{"formula": "orthorhombic AlB2P3", "sg": "No. 63", "xc": "HSE06@PBE", "calculated bandgap energy [eV]": 1.0}